Simulation summary

orthorhombic Mg2ZnCdHg2Te6 (space group Pmm2, #25), 1 + 1 superlattice by DFT-r2SCAN => mean electron effective mass 0.10 m_e
BaPbSn2O6 (space group P4/mmm) by SCAN (remark: doubtful: it includes the strain energy of another functional's geometry) => formation energy -2.01 eV/atom